Q: What does r2SCAN+rVV10 give for a surface Ta atom (bonded to 5 N, and to N and Si of the adsorbate; 0.4 Å below the adsorbate-free surface's top heavy atom) beside reacted SiH3(NiPr2) (split into C6H16NSi (on N and Ta) and H (on Ta)) on bare cubic TaN(100), distorted (coverage 0.65 per nm²) (remark: the thin slab distorts; the surface is metastable, as it has a lower form; other products may be lower)?
A: The distance from Ta to its nearest bonded N neighbour is 2.25 Å, the longest Ta–N bond length is 2.49 Å, the d(Ta–N_ads) is 2.36 Å and the d(Ta–Si_ads) is 2.73 Å.